DFT results

At the r2SCAN level, V (Im-3m) shows a mean surface energy of the equilibrium shape of 2.697 J/m², a flatness of the equilibrium shape of 1, an elongation of the equilibrium shape of 1, a sphericity of the equilibrium shape of 0.97 and a formation energy of a 5 nm particle of 0.275 eV per atom. As measured, V (Im-3m) has a mean surface energy of 2.5 J/m² (bcc).